formula  symmetry  method  density of states N(E) averaged over approximately E_F ± 0.2 eV [states/eV per atom]
Pb2SnNbO6  P4/mmm  PBE  0.494